Simulation summary

r²SCAN+U run on La2Mn7O10 in I-4m2 finished: cell volume per atom = 14.0 Å^3/atom
r²SCAN run on D022 titanium trialuminide (1 1 2) in I4/mmm finished: surface formation energy = 1.62 J/m^2